DFT results

formula; symmetry; case; functional; remark; result
titanium niobium germanide TiNb2Ge2; P4/mbm; -; PET-OMAD-S (machine-learned potential); -; V/N 16.1 A^3/atom
Hf4C2SbAs; P-6m2; titanium atom occupying a hafnium lattice site (site 1 of 2), substituted fraction x = 1/16; WC; -; DOS within ~0.4 eV of E_F 0.432 states/eV per atom
intermetallic Ni4AgCu4Sn3; Cm; aluminum atom occupying a tin lattice site (next to 2 Ag, 6 Cu and 4 Ni), substituted fraction x = 1/9; DFT-PBEsol; -; ΔE_sub -0.79 eV
ordered Sn0.4Ge0.3Si0.3; Cm; neutral vacant silicon site (site 1 of 3), supercell size: 30 atoms, reference: pure elements; DFT-PBEsol; -; formation energy 1.99 eV
B11 TiAu; -; rhodium atom occupying a gold lattice site, substituted fraction x = 1/16; HISS; -; DOS within ~0.4 eV of E_F 0.391 states/eV per atom
titanium platinum oxide TiPtO4; I41md; nitrogen atom occupying an oxygen lattice site (next to 2 Pt and 1 Ti), substituted fraction x = 1/24; r2SCAN+D3(BJ)-ATM; -; ΔE_sub 3.02 eV
intermetallic Mg3AgZn8; P3m1; neutral vacant zinc site (site 2 of 4), simulation box of 36 atoms; DFT (r2SCAN); -; DOS within ~0.4 eV of E_F 0.236 states/eV per atom
full-Heusler TiMn2Al; -; (110)-oriented surface, slab thickness = 8.3 Å; DFT-PBEsol; doubtful; magnetic moment per atom 0.84 μ_B/atom
In4GaP5; I-4; (100) surface, 18.3 Å film; hybrid DFT (HSE06); -; surface energy 1.04 J/m2
intermetallic TiCo4Cu; F-43m; neutral antisite titanium on the copper sublattice, simulation box of 24 atoms; r2SCAN+rVV10; doubtful; "DOS within ~0.4 eV of E_F 0.882 states/eV per atom; spin polarisation near the Fermi level -44.04 %; net μ_spin per cell 21 μ_B; maximum spin magnetic moment on a single atom 1.729 μ_B"
cadmium magnesium zinc sulfide CdMgZnS3; Pm; -; PET-OMAD-S (machine-learned potential); -; formation energy from the elements -0.94 eV per atom
ordered WSe1.5Te0.5; Pm; -; rev-vdW-DF2; -; formation energy from the elements -0.37 eV per atom